| formula | system | theory | remark | adsorption energy with surface reaction, referenced to the gas-phase molecule (exothermic negative) [eV] |
|---|---|---|---|---|
| F adatom on NH2/H-terminated GaN(10-10) (one NH2 per top Ga, one H per top N) | coverage 1.01 per nm², reacted: on 1 Ga, H2N came loose from the slab, and in the surface 1 Ga-N bond opened | rev-vdW-DF2//r2SCAN+rVV10 | not checked against measurements; other products may be lower | -2.65 |